Computed values

Compound & Symmetry & Case & Method & Remark & Result \\
\hline
hydroxylated (-111) face of monoclinic-phase HfO$_{2}$ bearing 2.3 terminal and 2.3 bridging OH groups per square nanometer & - & O atom (in C8H10O2Ru; bonded to C, and to Hf of the surface) of the adsorbed product of the step Ru(dmbd)(CO)3 → Ru(dmbd)(CO)2* + CO (dmbd = 2,3-dimethylbutadiene), at a coverage of 0.76/nm² & r2SCAN ΔSCF on r2SCAN+rVV10 geometries & its lab check passed, but had no case like this; the product may have lower forms & BE(O 1s) relative to E$_{vac}$ of the surface prior to adsorption (single-line experimental calibration) 537.97 eV; XPS chemical shift of O 1s from the substrate component 2.76 eV; O 1s CLS in the initial-state approximation, relative to the substrate peak 2.25 eV; O 1s core-level shift from the substrate line (final-state part only) 0.51 eV \\
Al3 Nb1 & I4/mmm & Mg-for-Nb substitution (Mg$_\text{Nb}$) & optB86b-vdW on r2SCAN geometries & not checked against measurements & solution energy of Mg relative to bulk Mg and bulk Nb 2.56 eV \\
wurtzite AlN & P6$_{3}$mc & vacancy on the Al sublattice complexed with a Mg-for-Al substitution (V$_\text{Al}$–Mg$_\text{Al}$), μ$_{tot}$(q = -2) = 2 μB, μ$_{tot}$(q = -3) = 1 μB & HSE06 hybrid DFT & the pair isn't bound at some charges; such energies were too low in their lab check & E$_{em}$ for electron capture at q = -2 (vertical, if radiative) 1.92 eV; vertical optical ionization energy, electron to the conduction band, initial charge state -3 3.39 eV; vertical emission energy for radiative hole capture at charge state -3 2.20 eV; vertical absorption energy for exciting a valence band electron to the defect at charge -2 3.67 eV \\
theta-Al$_{2}$O$_{3}$ & C2/m & F-for-O substitution (F$_\text{O}$), 3-coordinate O site, mean O–Al bond length 1.79 Å, spin-only moments 0 μB (charge +1) and 1 μB (charge 0), charge +1 in a higher-lying local minimum & HISS & one charge is never the lowest (negative U); such values missed their lab check & vertical optical ionization energy, electron to the conduction band, initial charge state 0 4.01 eV; vertical emission energy for radiative hole capture at charge state 0 3.83 eV \\
α-cristobalite SiO$_{2}$(101) with 4.9 Q³ silanols/nm² & - & surface O atom (bonded to Si, and to V of the adsorbate; 0.3 Å below the adsorbate-free surface's top heavy atom) beside the adsorbed product of the step O-VO(OiPr)2* + H → O-VO(OiPr)* + iPrOH (earlier: VO(OiPr)3 binds at O-H and loses OiPr as iPrOH), at a coverage of 0.61/nm² & r2SCAN+rVV10 & the product may have lower forms & bond distance R(O–Si) 1.60 Å; interatomic distance of the O-V bond (substrate to adsorbate) 1.85 Å \\
diamond cubic Si & - & Zn substitutional complexed with a Te substitutional (Zn$_\text{Si}$–Te$_\text{Si}$), charge 0, atom: Zn with 3 Si at 2.32 Å and 1 Te at 2.67 Å, part of the defect & PBEsol ΔSCF on r2SCAN geometries & such values missed their lab check, which had only other elements; one k-point can split like atoms by about 0.3 eV & Zn 2p BE shift referenced to the zinc-on-silicon defect with charge -2 0.93 eV \\
cubic Y2O3 & Ia-3 & Ca on Y's site next to F on O's site, in its lowest form at each charge & HSE06 hybrid DFT & the supercell may bias an open shell's anisotropy; not checked against measurements & min. slope of formation energy vs. (001) biaxial tensile strain across orientational variants of the defect, q = +1, E$_{F}$ = VBM -60 meV/%; upper bound over defect orientations of the formation energy change per unit tensile biaxial strain in the (001) plane, charge +1, Fermi level at VBM -24 meV/%; rate of change of the formation energy with uniaxial-stress tensile strain along [110], q = +1, Fermi energy at the valence band edge, lowest value over orientations -27 meV/%; max ∂E$_{form}$/∂ε for [110] uniaxial stress, tension positive, maximum taken over orientations, charge state q = +1, ε$_{F}$ = VBM -6 meV/% \\
a-InGaZnO (In:Ga:Zn = 2:3:1) & - & O atom (bonded to 2 In and 2 Ga at 1.84 to 2.29 Å), pristine structure from quench run 6 & r2SCAN with semicore states & such values missed their lab check; a learned potential made the glass & electric quadrupole coupling constant C_Q of the O-17 nucleus 3.88 MHz \\
scission by aqueous HF$_{2}$⁻ of the Ti–N bond in a Ti(OH)$_{3}$-NHTi(OH)$_{3}$ cluster modeling the oxidized surface of titanium nitride & - & 3 added explicit waters, c(etchant) = 1 mol/L, via initial addition of the new group to the metal & r2SCAN-D4/SMD//B3LYP-D4 & this method missed its lab check; includes the metal's uptake of water; the metal may hold too few waters; forms with a further bridge, which can be much lower, were left out & Gibbs free energy of the product complex relative to the separated reactants at 25 °C -146.7 kJ/mol \\
amorphous In2O3 & - & O atom (bonded to 4 In; 3.12 Å from the defect) at an O vacancy (charge 0; the missing O was bonded to 4 In; nearest metals In at 2.0 Å, In at 2.1 Å, In at 2.3 Å, In at 2.8 Å and In at 3.4 Å) & HSE06 on r2SCAN geometries & such values missed their lab check; a learned potential made the glass; the structure isn't a minimum in HSE06; it may ionize in a larger cell & electric quadrupole coupling constant C_Q of the O-17 nucleus -2.10 MHz \\
a shorted capacitor of polar (Pca21) ZrO2 (001) between SrO-ended SrVO3(001) electrodes & - & 8 cation planes thick, cubic perovskite SrVO3 strained to fit the film, abrupt single-domain model, polarization counted from cubic fluorite & spin-polarized r2SCAN+rVV10 on geometries relaxed without spin & the same calculation in HSE06 missed its lab check; the electrode is strained by up to 6.3%; sensitive to spin & electron barrier Φ$_{e}$ at the interface with positive bound polarization charge 2.31 eV; Φ$_{p}$ (P pointing toward the interface) 2.09 eV \\
Al7BN8 & Cm & Mn on B's site, an ordered alloy & r2SCAN with HSE06 band edges & such peaks were too low in GaN; this method missed its lab check on levels & emission peak energy for radiative electron capture in charge state 0 2.02 eV \\
O-vacancy–2H complex near the interface of an amorphous Al$_{2}$O$_{3}$ overlayer on monolayer MoS$_{2}$ & - & 1.5 Å into the a-Al$_{2}$O$_{3}$ from interface 1 & r2SCAN+rVV10 & one site in one model; includes a wider rearrangement of the stack; a lower structure may be missing; the passivant doesn't stay bonded at the defect; an unsure charge correction; not checked against measurements & passivation energy relative to molecular H$_{2}$, E$_{F}$ at mid-gap of single-layer MoS$_{2}$, negative when exothermic -0.91 eV \\
beta-Ga$_{2}$O$_{3}$ & C2/m & Ge-for-Ga substitution complexed with an Al-for-Ga substitution (Ge$_\text{Ga}$–Al$_\text{Ga}$), Ga site (6 × O, 1.94–2.07 Å) + Ga site (4 × O, 1.84–1.87 Å), q = +1 & r2SCAN meta-GGA & such values missed their lab check, which had only other elements & Ga 2p ΔBE (initial state, defective minus perfect crystal, 2-atom average at 2.7 Å from the defect center) 0.48 eV; initial-state shift in Ga 2p core-electron binding energy (ΔCEBE) from its perfect-crystal value, for a single atom 4.0 Å from the defect center 0.27 eV; initial-state shift in Ga 2p core-electron binding energy (ΔCEBE) from its perfect-crystal value, for a single atom 4.1 Å from the defect center 0.49 eV; initial-state shift in Ga 2p core-electron binding energy (ΔCEBE) from its perfect-crystal value, for a single atom 4.3 Å from the defect center 0.42 eV; initial-state shift in Ga 2p core-electron binding energy (ΔCEBE) from its perfect-crystal value, for a single atom 4.5 Å from the defect center 0.25 eV \\
a free-standing (001) film of 6 cation layers cut from polar orthorhombic (Pca21) Hf0.5Zr0.5O2 & - & polar axis c, Hf and Zr in alternate planes, 1×2 cell, with 2 × (OH⁻ added on the positive face and H⁺ added on the negative face), doped with 2 Lu for Hf and 1 O vacancy per 53 Å² cell, dopants in the outermost cation layer at the polarization's positive face & r2SCAN+rVV10 & not checked against measurements; includes a lasting rearrangement of the host & average change in bond vectors upon doping, cation layer 1 counted from the polarization-positive face 0.52 Å; average change in bond vectors upon doping, cation layer 2 counted from the polarization-positive face 0.22 Å; average change in bond vectors upon doping, cation layer 3 counted from the polarization-positive face 0.07 Å; average change in bond vectors upon doping, cation layer 4 counted from the polarization-positive face 0.02 Å; average change in bond vectors upon doping, cation layer 5 counted from the polarization-positive face 0.01 Å; average change in bond vectors upon doping, cation layer 6 counted from the polarization-positive face 0.00 Å \\
MeCp–SiH$_{3}$ bond breaking, cyclo[C(CH$_{3}$)(SiH$_{3}$)CHCHCHCH]* → (MeCp)* + SiH$_{3}$*, on Si-terminated ZrSi$_{2}$ (021) (lattice parameters c < a < b) & - & - & harmonic transition-state theory on optB88-vdW//rev-vdW-DF2 & the same calculation in rev-vdW-DF2 missed its lab check on barriers & log10 of the forward rate coefficient in s⁻¹ at 200 °C 7.0; log10 of the forward rate coefficient in s⁻¹ at 300 °C 8.1; log10 of the forward rate coefficient in s⁻¹ at 400 °C 8.9; log10 k$_{b}$ (s⁻¹ per site, unit coverages) at 300 °C -3.6; log10 of the reactive sticking coefficient at 300 °C -1.1 \\